DFT results

AM05 gives β-RbCrCl3 (C2/m) (remark: not the ground state; doubtful: it includes the strain energy of another functional's geometry) an energy of formation of -1.43 eV per atom.
DFT-HSE06 predicts that a 2D sheet of Cd1 Pb3 S1 Se3 (Imm2) (1 layer) (remark: doubtful: it includes the strain energy of another functional's geometry) has an energy of formation of -0.53 eV per atom.